First-principles data

a-HfO2 with a surface OH coverage of 6.7 per nm², dichlorobis(cyclopentadienyl)hafnium adsorbed on a full inhibitor layer of (dimethylamino)trimethylsilane (bound by SiMe3(NMe2) + H* → SiC3H9* + C2H7N; 2.5 per nm²), 1.19 nm² surface unit cell by r²SCAN+rVV10 (remark: one patch of a glass that a learned potential made) -> shortest intermolecular H···H contact (molecule to inhibitor) 2.11 angstrom, height of the precursor Hf atom above the topmost heavy atom of the undisturbed layer 0.4 angstrom, Bader charge of the adsorbate 0.00 e
bare TiN(100), (benzene)(1,3-cyclohexadiene)ruthenium adsorbed on a full inhibitor layer of acetylacetone (enol) (bound by Hacac → C5H7O2* + ½ H2; 3.4 per nm²), 1.78 nm² cell by r²SCAN+rVV10 (remark: its electronic state is in doubt) -> shortest intermolecular H···H contact (molecule to inhibitor) 2.14 angstrom, height of the precursor Ru atom above the topmost heavy atom of the undisturbed layer 3.4 angstrom, Bader charge of the adsorbate 0.00 e
clean (0001) facet of Ru, tricarbonyl(trimethylenemethane)ruthenium adsorbed on a full inhibitor layer of butylamine (bound by BuNH2 → C4H10N* + ½ H2; 2.5 per nm²), 1.57 nm² surface unit cell by r²SCAN+rVV10 (remark: it binds more strongly between the inhibitors) -> shortest intermolecular H···H contact (molecule to inhibitor) 2.08 angstrom, height of the precursor Ru atom above the topmost heavy atom of the undisturbed layer 1.7 angstrom, Bader charge of the adsorbate -0.04 e
a-SiO2 with a surface OH coverage of 4.1 per nm², tricarbonyl(2,3-dimethylbutadiene)ruthenium adsorbed on a full inhibitor layer of (dimethylamino)trimethylsilane (bound by SiMe3(NMe2) + H* → SiC3H9* + C2H7N; 2.8 per nm²), 1.45 nm² surface unit cell by r²SCAN+rVV10 (remark: one patch of a glass that a learned potential made; the slab has a lower form) -> shortest intermolecular H···H contact (molecule to inhibitor) 2.17 angstrom, height of the precursor Ru atom above the topmost heavy atom of the undisturbed layer 2.4 angstrom, Bader charge of the adsorbate -0.01 e
amorphous Si3N4 surface with 4.3 NH2 nm⁻² and 4.3 NH nm⁻², (cyclopentadienyl)tris(dimethylamido)hafnium adsorbed on a full inhibitor layer of pivalic acid (bound by tBuCOOH + NH2* → C5H9O2* + NH3; 3.4 per nm²), less one molecule per cell,, 1.16 nm² surface unit cell by r²SCAN+rVV10 (remark: one patch of a glass that a learned potential made; the slab has a lower form) -> shortest intermolecular H···H contact (molecule to inhibitor) 2.07 angstrom, height of the precursor Hf atom above the topmost heavy atom of the undisturbed layer 1.8 angstrom, Bader charge of the adsorbate 0.01 e
clean (110) facet of W, tetrakis(dimethylamido)hafnium adsorbed on a full inhibitor layer of hexamethyldisilazane (bound by SiMe3(NHSiMe3) → Si2C6H18N* + ½ H2; 2.0 per nm²), 1.48 nm² surface unit cell by r²SCAN+rVV10 -> shortest intermolecular H···H contact (molecule to inhibitor) 2.12 angstrom, height of the precursor Hf atom above the topmost heavy atom of the undisturbed layer 3.0 angstrom, Bader charge of the adsorbate 0.01 e
clean (110) facet of Mo, bis(ethylcyclopentadienyl)ruthenium adsorbed on a full inhibitor layer of butanethiol (bound by BuSH → C4H9S* + ½ H2; 5.9 per nm²), less one molecule per cell,, 1.54 nm² surface unit cell by r²SCAN+rVV10 -> shortest intermolecular H···H contact (molecule to inhibitor) 2.26 angstrom, height of the precursor Ru atom above the topmost heavy atom of the undisturbed layer 3.6 angstrom, Bader charge of the adsorbate 0.01 e
a-Al2O3 with a surface OH coverage of 7.2 per nm², bis(ethylcyclopentadienyl)ruthenium adsorbed on a full inhibitor layer of aniline (bound by aniline + OH* → C6H6N* + H2O; 4.5 per nm²), 1.11 nm² surface unit cell by r²SCAN+rVV10 (remark: one patch of a glass that a learned potential made; the slab has a lower form) -> shortest intermolecular H···H contact (molecule to inhibitor) 2.28 angstrom, height of the precursor Ru atom above the topmost heavy atom of the undisturbed layer 2.8 angstrom, Bader charge of the adsorbate 0.01 e
bare Co(0001), tricarbonyl(trimethylenemethane)ruthenium adsorbed on a full inhibitor layer of aniline (bound by aniline → C6H6N* + ½ H2; 2.0 per nm²), 1.47 nm² cell by r²SCAN+rVV10 (remark: it binds more strongly between the inhibitors; the inhibitors move aside, over an unknown barrier) -> shortest intermolecular H···H contact (molecule to inhibitor) 2.06 angstrom, height of the precursor Ru atom above the topmost heavy atom of the undisturbed layer 3.4 angstrom, Bader charge of the adsorbate -0.03 e
Cu native-oxide surrogate, Cu2O(100) with 5.6 bridging OH per square nanometer, tricarbonyl(trimethylenemethane)ruthenium adsorbed on a full inhibitor layer of butylphosphonic acid (bound by BuPO3H2 + OH* → PC4H10O3* + H2O; 5.6 per nm²), 1.43 nm² surface unit cell by r²SCAN+rVV10 -> shortest intermolecular H···H contact (molecule to inhibitor) 2.29 angstrom, height of the precursor Ru atom above the topmost heavy atom of the undisturbed layer 3.8 angstrom, Bader charge of the adsorbate -0.01 e
clean (111) facet of Cu, tetrakis(dimethylamido)hafnium adsorbed on a full inhibitor layer of 1,3-dimethylimidazol-2-ylidene (bound by IMe → C5H7N2* + ½ H2; 3.4 per nm²), less one molecule per cell,, 1.48 nm² surface unit cell by r²SCAN+rVV10 -> shortest intermolecular H···H contact (molecule to inhibitor) 2.04 angstrom, height of the precursor Hf atom above the topmost heavy atom of the undisturbed layer 1.6 angstrom, Bader charge of the adsorbate -0.04 e
a-Ta2O5 with a surface OH coverage of 4.7 per nm², tricarbonyl(trimethylenemethane)ruthenium adsorbed on a full inhibitor layer of ethanol (bound by EtOH + OH* → C2H5O* + H2O; 4.7 per nm²), less one molecule per cell,, 1.27 nm² surface unit cell by r²SCAN+rVV10 (remark: one patch of a glass that a learned potential made; the slab has a lower form) -> shortest intermolecular H···H contact (molecule to inhibitor) 2.16 angstrom, height of the precursor Ru atom above the topmost heavy atom of the undisturbed layer 1.4 angstrom, Bader charge of the adsorbate 0.00 e